Relaxed structures from a DFT study of N on O's site near the interface of amorphous SiO2 on amorphous InGaZnO4

They can include metastable forms and reference structures, such as a clean host or a free molecule. Learned potentials proposed many of the starting structures, and made any amorphous part.

A periodic cell (Ga40In40NO299Si70Zn40, charge +3), relaxed in HSE06:
490
Lattice="11 11 0 -11 11 0 0 0 26.3236" pbc="T T T"
O -4.189 4.563 0.013
O -4.209 15.553 -0.001
Si 9.294 10.032 0.073
Si -1.646 10.145 0.108
O 7.624 10.085 0.11
O -6.325 10.338 0.083
O 4.589 10.332 0.126
O -3.308 10.12 0.182
Zn 8.767 13.076 0.322
O -4.324 12.914 0.387
O 6.685 12.911 0.37
Zn 0.499 5.781 0.457
O 1.618 7.444 0.499
O 9.886 11.511 0.455
O 1.927 2.377 0.609
Ga 6.172 11.163 0.599
O -1.087 11.61 0.589
Zn -2.299 13.168 0.581
O -6.452 14.724 0.585
O 4.601 14.703 0.642
Zn 0.458 16.786 0.559
O 1.611 18.437 0.566
O -9.041 10.324 0.709
O 1.854 10.329 0.679
Ga -4.789 11.177 0.712
O 1.957 13.419 0.694
In 5.369 5.819 0.936
In -5.557 5.852 0.999
O -1.4 6.05 0.978
O 6.739 7.438 1.057
O -4.231 7.478 1.1
O -0.959 9.067 1.109
O -1.45 16.954 1.089
O -1.069 20.013 1.146
In 0.793 0.816 1.502
In 0.818 11.888 1.595
O -1.921 3.267 1.821
Ga 0.97 8.706 1.838
Zn 2.891 3.605 1.915
In -2.265 7.601 1.926
Zn 2.959 14.75 1.905
In -2.337 18.541 1.972
Ga 1.023 19.666 1.965
O 1.099 4.736 2.061
O -1.884 14.121 2.186
O 1.093 15.766 2.199
O 6.042 10.92 2.389
O -4.911 10.875 2.478
Ga -0.355 3.727 2.67
O 4.385 5.596 2.697
Zn 4.537 9.543 2.653
O 4.398 16.53 2.729
O 2.651 8.622 2.798
Zn -6.387 9.564 2.805
O -8.291 8.621 2.877
Ga -0.37 14.804 2.87
O -0.043 7.55 3.043
O 0.271 2.038 3.073
O 0.583 10.382 3.092
Zn 7.948 13.509 3.08
O -0.081 18.549 3.112
O 0.62 21.299 3.074
O 3.455 11.094 3.197
O -4.945 14.004 3.168
O -7.413 11.091 3.429
O 0.559 13.187 3.357
Zn -3.12 13.628 3.58
O -7.7 13.904 3.64
O 3.46 13.877 3.607
O 6.2 13.947 3.572
Zn 3.655 7.152 3.675
O -2.783 8.624 3.66
O 8.147 8.645 3.662
Zn 7.392 10.4 3.724
In 4.942 12.335 3.744
Zn 3.684 18.137 3.745
Zn 0.816 5.929 3.79
Zn -3.567 10.386 3.829
Ga -5.483 15.636 3.821
Ga 5.536 15.634 3.911
O -3.928 5.655 3.992
In -5.966 12.406 4.005
O -4.003 16.763 4.017
Zn 0.763 17.004 3.983
Ga 2.188 10.107 4.053
Ga -8.799 10.166 4.101
O -0.686 4.635 4.249
O 5.108 8.399 4.214
O -2.399 11.912 4.232
O 8.458 12.013 4.159
O -5.826 8.33 4.266
O -0.774 15.705 4.454
In -0.433 0.796 4.592
Ga 2.026 13.436 4.61
In -0.389 11.683 4.726
O 2.399 6.274 4.841
In -0.989 8.252 4.782
In -1.046 19.341 4.814
Zn -4.118 7.468 4.871
Zn 6.811 7.563 4.875
O 2.398 17.345 4.93
O 6.021 11.049 5.087
O -4.778 11.069 5.245
Ga -8.409 13.333 5.205
In -2.438 4.979 5.33
O 1.796 11.745 5.338
O -9.372 11.763 5.386
O -6.201 15.731 5.523
In -2.704 16.101 5.538
O 2.519 9.186 5.601
O -3.684 14.233 5.585
O 4.764 15.764 5.556
O -8.554 9.269 5.675
O -0.807 21.122 5.713
O -2.333 7.011 5.843
O -0.433 9.92 5.783
O 1.664 14.78 5.795
Zn -5.867 9.501 5.915
Zn 4.932 9.454 5.909
O -2.381 18.121 5.926
O -6.718 12.999 5.985
Ga 3.119 5.132 6.141
O 0.246 7.106 6.101
O 0.21 18.251 6.142
O -0.829 2.139 6.217
In 7.338 12.312 6.158
Ga 3.01 16.05 6.206
O 1.927 3.707 6.314
O -0.869 12.99 6.294
Zn -0.209 14.832 6.322
In -3.088 12.315 6.361
O 7.413 14.511 6.37
Ga 1.926 7.687 6.484
Ga 1.948 18.714 6.507
Ga -5.392 14.577 6.782
Zn 0.058 3.719 6.885
O -4.766 8.044 6.857
O 6.191 8.13 6.918
O 5.436 12.993 6.982
Ga 5.49 14.848 7.012
N 9.277 12.458 7.096
In 1.977 10.619 7.216
O -1.454 4.915 7.293
O 3.135 6.53 7.344
In -9.012 10.647 7.289
O -1.516 15.96 7.339
O 3.104 17.547 7.391
Ga -0.969 6.765 7.469
O -6.735 10.204 7.532
O 4.098 10.245 7.454
O -2.888 10.58 7.505
Ga -1.039 17.931 7.503
Zn 9.859 10.448 7.602
O -4.828 12.905 7.627
O -4.359 15.997 7.628
Zn -1.008 9.965 7.657
Ga -6.441 12.012 7.689
O 3.649 14.996 7.69
Ga -3.487 8.857 7.891
O 7.315 10.883 7.899
Zn 5.362 6.648 8.021
Zn -5.735 6.711 8.025
Ga 4.485 11.898 8.034
O -6.87 15.038 8.048
O -4.667 5.055 8.122
Ga 7.374 8.977 8.06
O 1.617 8.708 8.177
O -8.195 12.376 8.214
O -1.817 19.588 8.159
O 1.701 19.753 8.221
O -1.848 2.242 8.251
Ga -3.018 3.957 8.308
O -1.768 8.223 8.273
Zn -0.568 12.813 8.328
O 0.331 11.102 8.42
O -2.455 13.31 8.41
O 2.742 12.321 8.496
Ga 2.597 3.142 8.598
O -10.614 11.121 8.626
Ga -3.027 15.096 8.632
Ga 2.469 14.135 8.727
O 0.737 3.41 8.846
O 0.381 6.275 8.774
O 0.639 14.425 8.778
O 0.264 17.415 8.819
Zn -0.308 1.737 9.437
In 2.309 7.044 9.385
Ga 6.99 11.884 9.442
Ga -4.1 12.49 9.371
In 2.28 18.072 9.412
O -6.551 7.602 9.537
O 4.389 7.593 9.455
O 6.917 13.769 9.535
Ga -0.249 4.83 9.646
O -4.145 9.058 9.604
Ga -0.241 15.867 9.63
In -6.214 9.605 9.7
O -5.896 11.706 9.66
O -2.095 4.722 9.826
O 6.886 8.966 9.842
O 5.143 11.531 9.751
Zn -6.007 15.184 9.946
Zn 0.921 9.62 9.97
O -4.27 14.281 9.959
O -2.073 15.979 9.956
Zn 0.992 20.659 10.009
In 4.825 9.453 10.092
O -7.72 14.053 10.386
O 3.417 14.092 10.39
Zn 5.379 14.721 10.452
O 3.31 5.657 10.65
O -4.852 16.864 10.616
O 3.225 16.763 10.699
O -8.027 10.123 10.776
O 2.896 10.088 10.835
O -0.691 10.33 10.794
O -3.293 11.698 10.809
O -4.856 5.542 10.873
In -2.656 9.689 10.869
O 7.854 11.433 10.951
In 3.042 12.112 10.971
O -0.597 21.225 10.982
O 1.376 8.004 11.121
In 8.516 9.361 11.124
In -7.671 12.116 11.063
Ga -3.04 5.61 11.209
O 1.408 19.047 11.176
O -1.033 2.245 11.271
O 0.464 4.932 11.333
Ga -6.272 6.642 11.332
O 0.505 15.979 11.323
Ga -3.14 16.775 11.3
Ga 4.705 6.61 11.439
O -1.248 13.482 11.421
Zn 2.325 4.272 11.565
Zn 2.376 15.325 11.572
O -2.047 7.067 11.663
O -2.123 18.255 11.732
Ga -0.441 11.874 11.811
In 7.916 13.348 11.79
O 1.255 12.592 11.938
In -3.258 13.596 11.855
O 1.399 1.499 12.001
Ga -0.243 0.687 12.072
O -6.209 8.38 12.103
O 4.758 8.406 12.087
O 5.799 13.439 12.075
In 0.151 6.851 12.361
O -5.266 13.409 12.39
O -3.103 4.307 12.548
In 0.282 17.849 12.455
Zn -0.509 3.789 12.582
Zn -0.467 14.818 12.589
O -3.361 15.561 12.67
In -8.238 8.886 12.76
In 2.666 8.874 12.792
O -3.405 9.413 12.77
O 7.614 9.37 13.037
O 3.624 12.24 12.991
O 4.546 5.619 13.146
O 4.585 16.588 13.127
O -7.336 12.04 13.151
O 2.199 6.824 13.425
O -1.063 11 13.373
Si 5.176 12.548 13.356
O 2.415 4.14 13.503
Zn -2.48 7.817 13.472
Ga -5.203 9.11 13.546
O 9.949 10.911 13.55
O 5.912 11.106 13.484
O 2.415 15.151 13.502
O 2.249 17.825 13.463
O -0.602 8.353 13.632
Ga 5.78 9.109 13.589
Si -5.825 12.455 13.608
O -0.71 5.442 13.668
O -5.011 11.05 13.71
O -0.756 16.459 13.666
Zn -2.467 18.741 13.688
O -9.618 10.044 13.797
O 1.364 10.116 13.783
Zn -3.052 11.116 13.773
In 6.153 15.258 13.834
O -0.569 19.267 13.768
In 1.983 2.043 14.018
O -0.136 2.552 14.015
Si 3.097 5.573 13.963
Zn 7.878 11.069 13.968
O -2.755 13.025 14.024
O 8.286 12.958 13.976
In 1.91 13.065 13.982
In -5.011 15.156 13.963
Si 3.154 16.56 13.959
Si -0.177 9.834 14.126
O -0.132 13.64 14.113
Si -0.122 20.741 14.253
O -4.24 7.733 14.449
O 6.579 7.613 14.47
O -6.861 9.159 14.545
O 4.105 9.187 14.521
O 5.331 13.553 14.575
O -5.835 13.47 14.832
Si -1.474 2.44 14.939
Si -1.504 13.48 14.972
Si -1.177 5.377 15.208
Si -1.214 16.379 15.214
O -2.349 17.553 15.436
O -1.825 3.921 15.499
O -4.551 5.273 15.512
O 3.403 5.608 15.543
O -2.262 6.566 15.478
O 3.45 16.61 15.538
O -1.873 14.951 15.552
O -4.631 16.188 15.626
Si -3.901 6.695 15.671
O -0.692 9.942 15.67
Si -4.003 17.623 15.693
O -0.599 20.877 15.811
O 2.231 12.964 15.928
O -8.91 12.95 15.987
O 0.123 5.609 16.116
Si -6.902 9.635 16.11
Si 4.108 9.662 16.091
O 0.066 16.634 16.142
O -1.188 1.443 16.17
O 5.431 10.588 16.226
O -1.216 12.471 16.193
O -5.597 10.557 16.329
O 7.92 10.759 16.431
O -8.223 10.456 16.512
O 2.793 10.464 16.527
O -3.092 10.756 16.522
Si -1.481 10.947 16.657
Si 9.541 10.932 16.676
O 4.427 14.687 17.047
Si 3.598 5.091 17.072
O -4.296 7.339 17.09
O 6.712 7.31 17.12
O -6.729 8.397 17.119
O 4.324 8.442 17.107
Si -8.525 11.933 17.146
Si 2.527 11.965 17.121
O -6.621 14.703 17.104
Si 3.625 16.072 17.051
Si 6.532 11.164 17.243
Si -4.478 11.159 17.298
O 6.34 12.758 17.424
O -4.695 12.752 17.455
Si 0.595 5.493 17.64
Si 0.606 16.47 17.644
O 2.11 4.946 17.707
O 2.124 15.916 17.661
Si -5.694 7.443 17.906
Si 5.311 7.457 17.918
O 4.471 6.092 18.003
O -7.228 12.375 18.024
O 3.83 12.37 18.014
Si -6.056 13.486 17.973
Si 4.984 13.498 17.959
O 4.505 17.05 18.002
O -1.004 10.693 18.166
O 9.886 10.727 18.224
O -9.741 11.828 18.203
O 1.3 11.93 18.159
O 0.532 6.985 18.27
O 0.565 17.954 18.291
O -0.425 4.529 18.443
O -0.386 15.503 18.483
O 6.47 10.481 18.708
O -4.515 10.5 18.776
Si -0.082 0.676 19.05
Si -0.026 11.678 19.005
O -0.909 2.048 19.235
O -0.888 13.021 19.238
O -5.234 8.035 19.352
O 5.768 8.046 19.365
O 5.327 14.089 19.433
O -5.687 14.053 19.45
O 2.566 8.085 19.586
O 2.586 19.043 19.623
Si -0.675 3.559 19.703
Si 1.109 7.385 19.708
Si -0.653 14.523 19.734
Si 1.124 18.358 19.735
Si -5.137 9.563 19.923
Si 5.859 9.585 19.903
O -6.672 9.909 20.318
O 4.323 9.922 20.304
O 3.111 4.089 20.444
O 0.366 11.042 20.424
O 3.103 15.077 20.448
O 0.135 8.42 20.475
O -10.729 11.046 20.483
O 0.147 19.414 20.47
O 0.635 3.525 20.638
O -1.949 4.076 20.581
O 1.27 6.049 20.59
O -1.931 15.004 20.624
O 1.259 17.028 20.633
O 0.635 14.497 20.704
Si -6.322 14.842 20.682
Si 4.676 14.856 20.677
Si 3.313 8.787 20.843
Si -7.682 8.783 20.866
O -5.677 16.32 20.898
O 5.3 16.336 20.919
Si 1.731 4.594 21.076
Si 1.734 15.576 21.115
O -4.319 9.743 21.299
Si 0.622 9.73 21.302
O 6.683 9.802 21.271
Si 0.61 20.721 21.317
O 4.027 7.612 21.718
O 2.178 9.534 21.715
O -8.826 9.558 21.703
O -6.971 7.627 21.769
O -6.126 13.986 22.039
O 4.885 13.983 22.024
Si -5.993 6.39 22.106
Si 5 6.378 22.073
Si -2.236 4.011 22.163
Si -2.245 14.937 22.201
O -4.561 6.992 22.51
O 6.418 6.992 22.511
O -3.544 14.048 22.526
O 7.461 14.127 22.502
O 1.859 4.693 22.682
O -0.182 9.874 22.674
O 1.892 15.682 22.72
O -0.167 20.803 22.712
O -2.435 5.482 22.842
Si -4.263 10.387 22.794
Si 6.748 10.4 22.786
O -2.477 16.422 22.833
O -2.133 19.059 22.807
O -0.897 3.444 22.871
O -2.123 8.118 22.903
O -4.981 11.83 22.89
O 6.091 11.87 22.906
Si -4.963 13.428 22.997
Si 6.065 13.469 22.984
O -0.934 14.404 22.984
O 8.336 10.625 23.071
O -2.683 10.681 23.058
Si -3.126 6.899 23.201
Si -3.132 17.854 23.159
O 4.331 5.521 23.308
O 4.348 16.532 23.35
Si 9.424 9.481 23.363
Si -1.569 9.572 23.381
Si 2.89 5.005 23.863
O -4.864 9.415 23.921
O 6.096 9.447 23.904
Si 2.906 16.019 23.908
Si -0.495 3.447 24.428
O -5.297 13.887 24.523
O 5.72 13.924 24.515
Si -0.52 14.446 24.539
O 0.642 2.318 24.677
O 2.91 3.627 24.745
O 2.358 6.272 24.741
O -3.355 6.866 24.82
O 0.643 13.346 24.777
O 2.925 14.65 24.815
O 2.368 17.274 24.796
O -3.331 17.861 24.786
O 2.825 9.039 25.027
O -1.25 9.647 24.963
O -1.317 20.445 24.958
O -0.169 4.896 25.106
O -8.136 9.014 25.064
O -8.125 11.848 25.059
O 2.857 11.879 25.106
O -1.949 3.166 25.15
O -0.188 15.925 25.164
Si 2.144 2.305 25.315
O -1.929 14.161 25.331
Si 2.148 13.338 25.385
In -4.731 8.41 25.628
In 6.275 8.355 25.565
In -2.314 5.233 25.695
Si 2.788 7.533 25.663
In -2.338 16.251 25.725
Si 2.796 18.526 25.732
Si -7.899 10.429 25.866
Si 3.031 10.432 25.866
O 4.358 7.27 26.106
Si -5.146 14.218 26.092
Si 5.877 14.238 26.083
O -6.639 7.256 26.192

A periodic cell (Ga40In40NO299Si70Zn40, charge +2, net moment 1 μB), relaxed in HSE06:
490
Lattice="11 11 0 -11 11 0 0 0 26.3236" pbc="T T T"
O -4.146 4.531 0.014
Si -1.687 10.076 0.107
Si 9.29 10.086 0.116
O -6.281 10.297 0.078
O -3.378 9.966 0.182
O 4.684 10.282 0.214
O 7.595 9.938 0.256
O -4.284 12.873 0.394
O 6.66 12.876 0.432
O 1.567 7.454 0.522
O -1.229 11.531 0.493
O 9.697 11.555 0.477
Zn 0.452 16.782 0.534
O 1.564 18.467 0.528
Zn 0.425 5.785 0.583
Zn -2.17 13.131 0.583
Zn 8.815 13.177 0.601
O -6.343 14.732 0.555
O 4.61 14.755 0.566
O 2.167 2.485 0.741
Ga -4.739 11.143 0.721
O 2.128 13.471 0.692
O -8.925 10.414 0.839
O 1.994 10.382 0.758
Ga 6.257 11.135 0.754
In -5.613 5.802 0.899
In 5.41 5.755 0.908
O -1.483 6.034 0.998
O -1.45 17.01 0.954
O 6.657 7.418 1.12
O -4.362 7.461 1.125
O -1.008 9.011 1.155
O -0.988 20.042 1.155
In -2.352 18.565 1.822
In -2.392 7.584 1.886
Ga 0.906 8.707 1.879
Zn 2.954 14.881 1.922
Ga 0.942 19.735 1.89
Zn 3 3.856 1.98
In 1.726 11.959 2.094
O -1.937 3.249 2.184
O 1.056 4.721 2.196
In -9.102 12.003 2.216
O -1.967 14.22 2.169
O 1.047 15.722 2.166
O -4.946 10.782 2.49
O 6.062 10.878 2.592
O 4.31 5.379 2.661
Zn -6.368 9.387 2.714
Zn 4.568 9.381 2.672
O 4.324 16.443 2.671
O -8.271 8.47 2.832
O 2.691 8.466 2.828
Ga -0.331 14.612 2.845
Ga -0.295 3.599 2.869
O -0.029 7.476 3.091
O 0.701 10.231 3.122
O 6.049 13.962 3.134
O -0.022 18.49 3.074
O 3.449 10.952 3.188
O -5.017 13.814 3.188
O 0.729 21.227 3.187
O 0.418 1.979 3.319
O -7.492 10.941 3.341
O 0.407 13 3.296
O 3.085 13.575 3.407
O -7.892 13.529 3.472
Zn -3.15 13.475 3.46
Zn 7.883 13.566 3.498
O 8.166 8.559 3.572
In 4.87 12.392 3.642
Zn 3.627 6.965 3.685
O -2.814 8.563 3.663
Zn 3.671 18.01 3.744
Zn 7.557 10.354 3.757
Ga -5.46 15.484 3.788
Ga 5.575 15.604 3.793
Zn 0.814 5.904 3.888
Zn -3.587 10.304 3.853
O -3.992 16.586 3.88
Zn 0.808 16.903 3.856
O -3.959 5.681 3.955
In -5.967 12.191 4.033
Ga 2.232 9.872 4.129
O 5.11 8.196 4.21
Ga -8.733 9.832 4.152
O -5.861 8.232 4.287
O -2.441 11.833 4.252
O 8.536 11.912 4.291
O -0.621 4.521 4.51
O -0.639 15.53 4.479
In -0.335 0.6 4.686
Zn 6.835 7.398 4.735
In -0.37 11.604 4.652
In -1.068 19.187 4.732
In -1.018 8.193 4.774
O 2.427 6.133 4.94
Zn -4.142 7.457 4.885
O 2.417 17.14 4.937
Ga 2.596 13.143 5.162
Ga -8.432 13.197 5.21
O -4.828 10.887 5.281
O 1.75 11.509 5.332
In -2.607 15.934 5.346
In -2.534 5.022 5.375
O -9.257 11.546 5.433
O 4.766 15.513 5.444
O -6.225 15.56 5.46
O 6.575 10.224 5.602
O -3.7 14.148 5.579
O 7.364 14.24 5.593
O -8.37 9.009 5.715
O 2.676 8.986 5.674
O 4.348 12.629 5.672
O -0.384 9.835 5.758
O -2.443 17.962 5.771
O -0.718 20.88 5.79
O -2.385 7.017 5.864
O -6.735 12.867 5.935
Zn -5.923 9.333 6
O 0.194 7.002 6.102
Zn 4.813 8.916 6.074
O 0.153 18.061 6.076
O 1.907 14.525 6.2
O -0.765 1.894 6.348
O 1.9 3.571 6.291
Ga 3.182 4.989 6.295
O -0.864 12.851 6.304
Zn -0.108 14.641 6.285
Ga 3.162 15.958 6.283
Zn -0.075 3.725 6.358
In -3.055 12.254 6.364
In 8.153 12.466 6.444
Ga 1.893 18.486 6.448
Ga 1.889 7.513 6.51
N 7.425 10.407 6.614
Ga -5.344 14.501 6.744
Ga 5.728 14.603 6.765
O 6.152 7.758 6.995
O -4.752 7.976 6.989
In 1.987 10.477 7.222
O -1.549 15.768 7.234
O -1.527 4.808 7.299
In -8.907 10.502 7.285
O 3.037 6.407 7.442
O 2.946 17.357 7.45
Ga -0.965 6.657 7.531
O 4.27 10.119 7.534
O -2.791 10.516 7.451
Ga 4.54 11.939 7.499
Ga -1.028 17.582 7.451
Zn -0.93 9.841 7.633
O -6.749 10.154 7.597
O -4.844 12.824 7.625
O 6.129 12.879 7.562
O -4.361 4.966 7.691
Ga 7.472 8.79 7.747
Ga -6.471 11.977 7.701
O -4.391 15.86 7.686
Zn -0.487 20.421 7.673
Ga -3.444 8.868 7.915
O 2.783 12.302 7.943
O -6.979 14.907 7.922
O 4.02 14.884 7.853
O 1.602 8.622 8.15
O 1.452 19.62 8.082
O -8.236 12.286 8.208
O -1.834 19.144 8.166
O -1.755 8.144 8.302
Zn -0.611 12.668 8.337
Zn -0.538 1.654 8.408
Zn 5.687 6.529 8.45
Zn -5.269 6.691 8.444
O -2.489 13.212 8.447
O 8.528 13.224 8.449
Ga 2.415 14.006 8.426
Ga 2.425 3.049 8.483
O -10.65 10.955 8.478
O 0.36 11.004 8.466
Ga -3 4.057 8.62
Ga -3.03 14.997 8.611
O 0.587 14.282 8.699
O 0.588 3.273 8.78
O 0.398 6.17 8.784
O 0.311 17.197 8.76
In 2.318 6.994 9.406
O 6.911 9.325 9.434
Ga -4.161 12.47 9.421
Ga 6.68 12.542 9.434
In 2.248 17.997 9.382
O -6.696 7.672 9.498
O 4.375 7.662 9.527
O -4.134 9.122 9.621
O 4.968 11.741 9.625
Ga -0.211 15.69 9.639
Ga -0.194 4.707 9.684
In 4.757 9.642 9.675
O -5.956 11.714 9.702
In -6.216 9.625 9.8
Zn 4.805 15.124 9.803
O -2.034 4.914 9.944
O -4.353 14.289 9.948
O 6.613 14.354 9.9
Zn -6.146 15.066 9.866
O -2.043 15.901 9.895
Zn 0.947 9.672 10.015
Zn 0.952 20.763 10.143
O 3.115 13.999 10.209
O -7.859 14.034 10.279
O -4.711 6.18 10.425
O -4.69 17.151 10.443
O 3.485 16.559 10.538
O 3.515 5.573 10.568
O 2.872 10.143 10.727
O -8.14 10.156 10.782
O -3.315 11.703 10.849
O 7.63 11.782 10.793
In -2.625 9.664 10.941
In 8.321 9.771 10.885
O -0.681 10.36 10.854
O 10.279 10.43 10.87
In 3.168 12.131 11.044
O 1.408 8.01 11.096
In -7.819 12.152 11.056
O 1.38 19.022 11.073
Ga -3.07 5.871 11.22
Ga -3.046 16.821 11.214
O 0.551 4.995 11.345
Ga -6.243 6.738 11.32
Ga 4.791 6.747 11.341
O 0.54 15.983 11.299
O -1.218 13.515 11.435
O -1.224 2.536 11.455
Zn 2.389 4.313 11.542
Zn 2.364 15.27 11.497
O -2.02 7.302 11.675
O -2.007 18.261 11.658
In -3.245 13.629 11.843
In 7.751 13.666 11.837
Ga -0.408 0.943 11.924
Ga -0.404 11.906 11.858
O 1.3 1.604 12.021
O 1.298 12.602 11.994
O -6.241 8.507 12.052
O 4.765 8.505 12.069
O 5.723 13.478 12.317
In 0.129 17.914 12.338
In 0.155 6.926 12.367
O -5.275 13.492 12.353
Zn -0.422 3.867 12.639
O -3.418 4.651 12.556
Zn -0.421 14.847 12.616
O -3.382 15.62 12.567
In -8.285 8.913 12.78
In 2.718 8.921 12.75
O -3.412 9.486 12.847
O 7.571 9.507 12.78
O 4.586 5.721 13.078
O -7.377 12.146 13.115
O 3.628 12.134 13.092
O 4.567 16.721 13.054
O 2.213 6.869 13.392
O -1.057 11.048 13.418
O 2.467 15.17 13.428
O 2.199 17.86 13.366
O 2.476 4.187 13.471
Ga -5.228 9.201 13.544
Ga 5.76 9.21 13.542
O 9.929 11.048 13.453
Si 5.144 12.55 13.541
Zn -2.49 18.913 13.501
Zn -2.474 7.897 13.565
Si -5.857 12.548 13.564
O -0.734 16.502 13.649
O -0.763 5.52 13.66
O -0.581 8.393 13.702
O -5.056 11.136 13.678
O 5.95 11.142 13.692
O -0.6 19.389 13.684
O -9.634 10.123 13.758
O 1.382 10.14 13.75
Zn -3.074 11.192 13.811
Zn 7.919 11.192 13.823
Si 3.143 5.637 13.912
In -5.007 15.239 13.902
In 5.971 15.257 13.895
Si 3.12 16.618 13.883
In 1.932 2.097 14.033
O -2.755 13.096 14.014
In 1.917 13.065 14.011
O 8.243 13.104 14.003
O -0.131 2.687 14.148
O -0.126 13.689 14.145
Si -0.148 9.884 14.153
Si -0.162 20.867 14.167
O -4.336 7.762 14.41
O 6.696 7.805 14.41
O -6.902 9.217 14.522
O 4.096 9.223 14.528
O -5.835 13.561 14.79
O 5.157 13.572 14.76
Si -1.521 2.548 14.983
Si -1.513 13.553 14.981
Si -1.232 5.458 15.208
Si -1.222 16.462 15.191
O -2.334 6.651 15.428
O -2.322 17.654 15.407
O -1.899 4.027 15.535
O -4.631 5.318 15.531
O 3.442 5.652 15.495
O -1.892 15.033 15.527
O -4.629 16.344 15.514
O 3.429 16.623 15.466
Si -3.983 6.742 15.638
Si -3.963 17.761 15.626
O -0.63 10.029 15.708
O -0.638 21.004 15.723
O -8.899 13.019 16.001
O 2.135 13.006 15.974
O 0.047 5.681 16.144
Si -6.931 9.696 16.091
Si 4.069 9.688 16.099
O 0.05 16.698 16.138
O -1.268 1.534 16.207
O -1.261 12.549 16.214
O -5.603 10.591 16.289
O 5.392 10.59 16.305
O -8.241 10.527 16.499
O 2.757 10.512 16.519
O -3.095 10.785 16.472
O 7.899 10.778 16.481
Si -1.485 11.013 16.661
Si 9.509 11 16.667
Si 3.61 5.125 17.024
O 6.678 7.424 17.048
Si 3.598 16.113 17.004
O -4.34 7.416 17.054
O 4.236 8.448 17.103
O -6.775 8.459 17.098
Si 2.483 11.997 17.149
O -6.605 14.737 17.069
O 4.397 14.734 17.066
Si -8.525 11.998 17.157
Si -4.481 11.187 17.262
Si 6.515 11.186 17.274
O -4.688 12.782 17.418
O 6.313 12.784 17.416
O 2.11 4.979 17.635
Si 0.586 5.51 17.645
O 2.101 15.965 17.619
Si 0.586 16.52 17.637
Si -5.735 7.501 17.875
Si 5.286 7.499 17.877
Si -6.038 13.529 17.949
O 4.464 17.111 17.944
O 4.491 6.107 17.966
O -7.209 12.417 18.019
O 3.793 12.417 18.02
Si 4.963 13.529 17.951
O -1.065 10.759 18.185
O 9.929 10.753 18.192
O -9.722 11.899 18.235
O 1.273 11.928 18.213
O 0.539 6.99 18.302
O 0.562 18 18.298
O -0.388 4.525 18.489
O -0.398 15.545 18.481
O -4.528 10.524 18.736
O 6.471 10.536 18.756
Si -0.069 11.708 19.049
Si -0.073 0.693 19.061
O -0.911 2.056 19.285
O -5.271 8.073 19.324
O 5.752 8.075 19.326
O -0.914 13.067 19.275
O -5.655 14.1 19.42
O 5.348 14.099 19.423
O 2.578 8.074 19.621
O 2.59 19.112 19.618
Si 1.123 7.374 19.742
Si -0.659 14.577 19.745
Si 1.149 18.383 19.737
Si -0.645 3.563 19.759
Si -5.137 9.595 19.902
Si 5.853 9.596 19.909
O 4.318 9.939 20.312
O -6.66 9.959 20.334
O 3.125 4.06 20.439
O 0.146 8.407 20.504
O -10.734 11.023 20.48
O 0.29 11.038 20.463
O 3.114 14.998 20.451
O 0.163 19.391 20.525
O 1.289 6.025 20.604
O 1.348 17.029 20.581
O 0.665 3.499 20.69
O -1.878 4.095 20.689
O 0.643 14.523 20.687
Si 4.695 14.85 20.673
Si -6.3 14.857 20.67
O -1.9 15.103 20.668
O 5.294 5.353 20.889
Si -7.674 8.829 20.874
Si 3.316 8.806 20.866
O 5.248 16.362 20.871
Si 1.764 4.577 21.103
Si 1.767 15.572 21.097
O -4.281 9.747 21.254
Si 0.605 9.728 21.332
O 6.674 9.753 21.283
Si 0.607 20.72 21.35
O -8.821 9.585 21.725
O 2.172 9.566 21.717
O 4.047 7.647 21.752
O -6.954 7.664 21.758
O -6.062 13.997 22.017
O 4.962 14.012 22.029
Si -5.998 6.404 22.077
Si 5.01 6.396 22.085
Si -2.194 14.949 22.247
Si -2.177 3.958 22.27
O -4.534 6.948 22.446
O 6.459 6.969 22.477
O -3.483 14.031 22.512
O 7.536 14.033 22.538
O 1.913 4.695 22.7
O -0.18 9.824 22.719
O 1.905 15.707 22.696
O -0.173 20.809 22.744
Si -4.254 10.355 22.769
Si 6.736 10.368 22.793
O -4.936 11.818 22.839
O -2.107 19.036 22.848
O -2.109 8.039 22.862
O 6.065 11.835 22.88
O -0.853 3.409 23.014
O -2.455 5.406 22.998
Si -4.908 13.412 22.971
Si 6.106 13.431 22.996
O -0.869 14.391 22.981
O -2.461 16.396 22.991
O -2.677 10.603 23.087
O 8.322 10.603 23.066
Si -3.145 6.868 23.216
Si -3.136 17.864 23.215
O 4.363 5.545 23.334
O 4.354 16.56 23.332
Si -1.573 9.481 23.405
Si 9.417 9.478 23.403
Si 2.919 5.029 23.897
O -4.913 9.378 23.852
O 6.089 9.416 23.911
Si 2.913 16.036 23.891
O -5.231 13.85 24.502
O 5.774 13.88 24.524
Si -0.437 14.4 24.541
Si -0.455 3.437 24.583
O 2.367 6.307 24.741
O 2.956 3.666 24.792
O -3.421 6.896 24.827
O 0.735 13.312 24.777
O 2.964 14.659 24.769
O 2.357 17.304 24.755
O -3.385 17.894 24.829
O 0.707 2.353 24.862
O -1.309 9.45 24.99
O -1.371 20.447 24.997
O 2.87 9.046 25.086
O -8.193 9.07 25.093
O -8.058 11.894 25.142
O 2.99 11.879 25.136
O -0.107 15.886 25.144
O -0.133 4.926 25.18
O -1.893 3.174 25.329
O -1.859 14.13 25.311
Si 2.225 2.351 25.442
Si 2.236 13.331 25.395
In -2.317 5.259 25.646
In -4.798 8.437 25.618
In 6.212 8.386 25.623
In -2.289 16.218 25.609
Si 2.766 7.536 25.713
Si 2.752 18.555 25.707
Si 3.121 10.436 25.914
Si -7.877 10.456 25.914
Si -5.052 14.185 26.067
Si 5.916 14.203 26.095
O 4.322 7.243 26.19
O -6.689 7.274 26.166
O -4.119 15.521 26.284
